DFT results

Formula & Symmetry & System & Theory & Remark & Result \\
\hline
beta-gallium oxide & No. 12 & nitrogen substitutional on oxygen next to an aluminum substitutional on gallium & HSE06 hybrid DFT & Al_Ga–N_O(+3) has rearranged away from the named sites & E(+/3+) - E$_{VBM}$ 1.05 eV; E$_{CBM}$ - E(+/3+) 3.13 eV \\
barium hexafluorosilicate & No. 166 & chromium substitutional on silicon & DD-RSH-CAM & - & E(2-/-) - E$_{VBM}$ 11.31 eV; E$_{CBM}$ - E(2-/-) 3.16 eV \\
L-Mg$_2$NF & - & lithium substitutional on magnesium & HSE06 hybrid DFT & further charges may be stable & E(-/0) - E$_{VBM}$ 0.66 eV; E$_{CBM}$ - E(-/0) 2.94 eV \\
Cu2CdGeTeS3 & Cm & F on S's site, site 2a at 0.88 0 0.73 & HSE06 hybrid DFT & - & E(-/+) - E$_{VBM}$ 0.75 eV; E$_{CBM}$ - E(-/+) 0.46 eV \\
InCuSrS$_3$ & No. 11 & sulfur vacancy, site 2e at 0.78 0.25 0.47 & DD-RSH-CAM & - & E(0/2+) - E$_{VBM}$ 1.10 eV; E$_{CBM}$ - E(0/2+) 1.23 eV \\
magnesium oxide & - & chlorine substitutional on oxygen & r2SCAN with HSE06 band edges & further charges may be stable & E(0/+) - E$_{VBM}$ 6.49 eV; E$_{CBM}$ - E(0/+) 0.05 eV \\
scheelite-type ZnSrF$_4$ & - & lithium substitutional on strontium & DD-RSH-CAM & - & E(0/+) - E$_{VBM}$ 2.44 eV; E$_{CBM}$ - E(0/+) 9.41 eV; E(-/0) - E$_{VBM}$ 3.92 eV; E$_{CBM}$ - E(-/0) 7.93 eV \\
ZnTmCsSe$_3$ & No. 63 & thulium on the zinc site & HSE06 hybrid DFT & further charges may be stable; 4f levels left out & E(0/+) - E$_{VBM}$ 2.62 eV; E$_{CBM}$ - E(0/+) 0.45 eV \\
monoclinic hafnium oxide & - & sulfur substitutional on oxygen next to a barium substitutional on hafnium & HSE06 hybrid DFT & Ba_Hf–S_O(+4) may not be converged & E(2+/4+) - E$_{VBM}$ 1.69 eV; E$_{CBM}$ - E(2+/4+) 4.00 eV \\
NbLaCa$_2$O$_6$ & No. 7 & chromium substitutional on niobium & HSE06 hybrid DFT & - & E(0/+) - E$_{VBM}$ 0.80 eV; E$_{CBM}$ - E(0/+) 4.30 eV; E(-/0) - E$_{VBM}$ 1.48 eV; E$_{CBM}$ - E(-/0) 3.62 eV; E(2-/-) - E$_{VBM}$ 2.54 eV; E$_{CBM}$ - E(2-/-) 2.56 eV \\
Ba$_2$Si$_5$N$_8$ & No. 31 & potassium substitutional on barium, site 2a at 0 0.14 0.37 & r2SCAN with HSE06 band edges & further charges may be stable & E(-/0) - E$_{VBM}$ 0.88 eV; E$_{CBM}$ - E(-/0) 3.25 eV \\
Sr6ScAl(BO3)6 & R-3 & N on O's site, site 18f at 0.03 0.88 0.14 & r2SCAN with HSE06 band edges & - & E(0/+) - E$_{VBM}$ 0.80 eV; E$_{CBM}$ - E(0/+) 6.10 eV; E(-/0) - E$_{VBM}$ 2.85 eV; E$_{CBM}$ - E(-/0) 4.04 eV \\
Ag$_2$ZrSe$_2$O$_6$F$_2$ & No. 64 & thulium substitutional on silver, site 8d at 0.22 0 0 & HSE06 hybrid DFT & further charges may be stable; 4f levels left out & E(0/2+) - E$_{VBM}$ 2.37 eV; E$_{CBM}$ - E(0/2+) 1.38 eV \\
SrBiO2Br & Cmcm & Sr vacancy & r2SCAN with HSE06 band edges & - & E(2-/-) - E$_{VBM}$ 1.14 eV; E$_{CBM}$ - E(2-/-) 3.11 eV \\
AgMgAsO4 & I-4 & N on O's site & DD-RSH-CAM & further charges may be stable & E(-/0) - E$_{VBM}$ 4.07 eV; E$_{CBM}$ - E(-/0) 2.09 eV \\
Ba$_3$P$_6$O$_6$N$_8$ & No. 147 & oxygen vacancy & HSE06 hybrid DFT & - & E(+/2+) - E$_{VBM}$ 0.59 eV; E$_{CBM}$ - E(+/2+) 5.44 eV; E(0/+) - E$_{VBM}$ 1.02 eV; E$_{CBM}$ - E(0/+) 5.00 eV \\
moganite (silica) & - & carbon substitutional on oxygen, site 8f at 0.21 0.43 0.69 & r2SCAN with HSE06 band edges & further charges may be stable & E(2+/4+) - E$_{VBM}$ 1.09 eV; E$_{CBM}$ - E(2+/4+) 6.68 eV; E(0/2+) - E$_{VBM}$ 1.47 eV; E$_{CBM}$ - E(0/2+) 6.30 eV; E(-/0) - E$_{VBM}$ 5.03 eV; E$_{CBM}$ - E(-/0) 2.74 eV \\
IrSbP & No. 14 & hydrogen interstitial & r2SCAN with HSE06 band edges & - & E(-/+) - E$_{VBM}$ 1.08 eV; E$_{CBM}$ - E(-/+) 0.38 eV \\
petedunnite (CaZnSi2O6) & C2/c & N on O's site, site 8f at 0.15 0.02 0.01 & HSE06 hybrid DFT & - & E(0/+) - E$_{VBM}$ 0.66 eV; E$_{CBM}$ - E(0/+) 5.52 eV; E(-/0) - E$_{VBM}$ 1.78 eV; E$_{CBM}$ - E(-/0) 4.39 eV \\
Ca3Zn3Te2O12 & Ia-3d & Li on Zn's site & r2SCAN with HSE06 band edges & further charges may be stable & E(-/0) - E$_{VBM}$ 1.14 eV; E$_{CBM}$ - E(-/0) 3.09 eV \\
CuInHfS4 & Imma & Mg on In's site & HSE06 hybrid DFT & - & E(-/0) - E$_{VBM}$ 0.02 eV; E$_{CBM}$ - E(-/0) 1.28 eV \\
Zn$_2$CdTe$_3$ & No. 9 & native zinc interstitial & HSE06 hybrid DFT & - & E(+/2+) - E$_{VBM}$ 1.37 eV; E$_{CBM}$ - E(+/2+) 0.64 eV; E(0/+) - E$_{VBM}$ 1.55 eV; E$_{CBM}$ - E(0/+) 0.46 eV \\
Ga$_4$SiO$_8$ & No. 12 & magnesium substitutional on gallium, site 4i at 0.24 0 0.64 & HSE06 hybrid DFT & further charges may be stable & E(-/0) - E$_{VBM}$ 0.74 eV; E$_{CBM}$ - E(-/0) 3.86 eV \\
m-zirconia & - & germanium substitutional on zirconium next to a chlorine substitutional on oxygen & HSE06 hybrid DFT & Cl_O–Ge_Zr(+5) may not be converged; the host may rearrange around Cl_O–Ge_Zr(+5) & E(+/5+) - E$_{VBM}$ 0.41 eV; E$_{CBM}$ - E(+/5+) 4.80 eV \\
Sc$_6$TeO$_{12}$ & No. 148 & tellurium on the scandium site & HSE06 hybrid DFT & - & E(+/3+) - E$_{VBM}$ 2.08 eV; E$_{CBM}$ - E(+/3+) 3.32 eV \\
alpha-yttrium fluorosulfide & - & native yttrium interstitial & HSE06 hybrid DFT & further charges may be stable & E(2+/3+) - E$_{VBM}$ 2.07 eV; E$_{CBM}$ - E(2+/3+) 0.21 eV; E(+/2+) - E$_{VBM}$ 2.19 eV; E$_{CBM}$ - E(+/2+) 0.09 eV; E(0/+) - E$_{VBM}$ 2.26 eV; E$_{CBM}$ - E(0/+) 0.02 eV \\
scandium iodide & No. 148 & zirconium substitutional on scandium & r2SCAN+rVV10 with HSE06 band edges & - & E(0/+) - E$_{VBM}$ 1.92 eV; E$_{CBM}$ - E(0/+) 1.12 eV; E(-/0) - E$_{VBM}$ 2.63 eV; E$_{CBM}$ - E(-/0) 0.41 eV \\
α-alumina & No. 167 & zinc substitutional on aluminum next to an yttrium substitutional on aluminum & HSE06 hybrid DFT & - & E(+/2+) - E$_{VBM}$ 0.11 eV; E$_{CBM}$ - E(+/2+) 8.00 eV; E(0/+) - E$_{VBM}$ 0.67 eV; E$_{CBM}$ - E(0/+) 7.44 eV; E(-/0) - E$_{VBM}$ 1.26 eV; E$_{CBM}$ - E(-/0) 6.85 eV \\
ScCuSrS$_3$ & No. 63 & lanthanum substitutional on strontium & r2SCAN with HSE06 band edges & - & E(0/+) - E$_{VBM}$ 1.85 eV; E$_{CBM}$ - E(0/+) 0.03 eV \\
ordered Hf$_{0.75}$Ti$_{0.25}$O$_2$ & No. 121 & chlorine substitutional on oxygen, site 8i at 0.22 0.22 0.41 & HSE06 hybrid DFT & - & E(0/+) - E$_{VBM}$ 4.41 eV; E$_{CBM}$ - E(0/+) 0.75 eV \\
Zr$_3$Y$_4$O$_{12}$ & No. 2 & magnesium substitutional on yttrium, site 2i at 0.3 0.13 0.61 & HSE06 hybrid DFT & - & E(+/2+) - E$_{VBM}$ 0.71 eV; E$_{CBM}$ - E(+/2+) 5.12 eV; E(-/+) - E$_{VBM}$ 1.06 eV; E$_{CBM}$ - E(-/+) 4.77 eV \\
ZrRhNaO$_4$ & No. 74 & magnesium substitutional on sodium & HSE06 hybrid DFT & - & E(0/+) - E$_{VBM}$ 1.93 eV; E$_{CBM}$ - E(0/+) 1.15 eV \\